| Crystal | Case | Theory | Result |
|---|---|---|---|
| NaCl-type ZnO with 25% Na and 25% Y substitution on the cation sublattice | cell and ions relaxed to zero stress, single Zn24Na12Y12O48 SQS cell | r2SCAN+rVV10 | average Bader charge per Zn atom 1.28 e; average Bader charge per Y atom 2.17 e; average Bader charge per Na atom 0.85 e; average Bader charge per O atom -1.40 e |
| NaCl-type ZnO with 25% Li and 25% Al substitution on the cation sublattice | cell and ions relaxed to zero stress, single Zn24Li12Al12O48 SQS cell | r2SCAN+rVV10 | average Bader charge per Zn atom 1.33 e; average Bader charge per Al atom 2.58 e; average Bader charge per Li atom 0.90 e; average Bader charge per O atom -1.54 e |
| wurtzite ZnO with Li on 4.17% of the cation sites and compensating vacancies on 2.08% of the O sites | stress-free, one quasi-random Zn46Li2O47 cell | r2SCAN+rVV10 | average Bader charge per Zn atom 1.28 e; average Bader charge per Li atom 0.89 e; average Bader charge per O atom -1.29 e |